DFT results

When AgSb4Se7 (space group No. 164) is calculated with r²SCAN+rVV10, the shear modulus is 18.0 GPa, the Young's modulus is 46.8 GPa, the Poisson ratio is 0.30, the density is 6.15 g/cm³, the hydrostatic bulk modulus is 35.9 GPa and the universal anisotropy index is 0.89.